DFT results

| compound | space group | case | functional | result |
|---|---|---|---|---|
| monoclinic Ni<sub>2</sub>Pd<sub>8</sub>Ga | C2/m | magnetic ordering: ferromagnetic | r²SCAN | density of states within about 0.4 eV of the Fermi level 0.795 states/eV per atom; spin polarisation near the Fermi level -39.57 %; largest spin moment on one atom 1.152 μB |
| monoclinic TaNiPt | C2/m | under biaxial strain of +1% in the (001) plane | r²SCAN | density of states within about 0.4 eV of the Fermi level 0.425 states/eV per atom; energy relative to the unstrained cell 4.095 meV/atom; mean in-plane stress, positive in tension 4.442 GPa |
| rhombohedral Cr<sub>3</sub>Mo<sub>3</sub>Sn<sub>2</sub> | R-3 | - | r²SCAN | density of states within about 0.4 eV of the Fermi level 0.767 states/eV per atom |
| cubic ZrCo<sub>2</sub>Al | Fm-3m | - | HSE | density of states within about 0.4 eV of the Fermi level 0.449 states/eV per atom; spin polarisation near the Fermi level 8.64 %; largest spin moment on one atom 1.091 μB |
| monoclinic Ni<sub>4</sub>Sn<sub>3</sub>Sb | C2/c | - | GGA-PBEsol | density of states within about 0.4 eV of the Fermi level 0.469 states/eV per atom; energy relative to the Pmm2 order -1.298 meV/atom |
| rhombohedral B<sub>5</sub>Al<sub>3</sub>N<sub>4</sub>As<sub>4</sub> | R3m | - | GGA-PBEsol | density of states within about 0.4 eV of the Fermi level 0.144 states/eV per atom |
| cubic UAl<sub>3</sub> | Pm-3m | - | GGA-PBEsol | density of states within about 0.4 eV of the Fermi level 1.419 states/eV per atom; shear modulus (Hill average) 70.02 GPa; Young's modulus (Hill average) 168.3 GPa; largest spin moment on one atom 1.878 μB; Poisson's ratio (Hill average) 0.202; longitudinal speed of sound in a polycrystal 5.167 km/s |
| rhombohedral Ge<sub>3</sub>Bi<sub>2</sub>Te<sub>6</sub> | R3m | under uniaxial strain of +0.75% in the [11-20] direction | HSE12 | density of states within about 0.4 eV of the Fermi level 0.156 states/eV per atom |
| orthorhombic Ca<sub>8</sub>Zn<sub>6</sub>CdIn | Cmmm | - | vdW-DF2 | density of states within about 0.4 eV of the Fermi level 0.653 states/eV per atom |
| orthorhombic AgAuIn<sub>4</sub> | Pmma | - | GGA-PBEsol | density of states within about 0.4 eV of the Fermi level 0.324 states/eV per atom |
| monoclinic Bi<sub>5</sub>SiS<sub>5</sub> | C2/m | - | r²SCAN | density of states within about 0.4 eV of the Fermi level 0.364 states/eV per atom |
| In4CdS3 | P2/c | - | GGA-PBEsol | density of states within about 0.4 eV of the Fermi level 0.310 states/eV per atom |
| tetragonal GdSn<sub>3</sub> | P4/mmm | under uniaxial strain of -0.5% in the [110] direction | r²SCAN | density of states within about 0.4 eV of the Fermi level 0.500 states/eV per atom; largest spin moment on one atom 7.186 μB; energy relative to the unstrained cell 0.074 meV/atom; uniaxial stress, positive in tension -0.236 GPa |
| monoclinic HfSc<sub>5</sub>Ru<sub>8</sub>In<sub>2</sub> | P2/m | - | HSE | density of states within about 0.4 eV of the Fermi level 0.455 states/eV per atom |
| monoclinic ZrTaNbReS<sub>8</sub> | Cm | - | MS0 | density of states within about 0.4 eV of the Fermi level 0.324 states/eV per atom |
| orthorhombic PuCo<sub>2</sub>Si<sub>2</sub> | Fmmm | under uniaxial strain of +1.5% in the [100] direction | r²SCAN | density of states within about 0.4 eV of the Fermi level 0.755 states/eV per atom; spin polarisation near the Fermi level -3.72 %; largest spin moment on one atom 4.915 μB |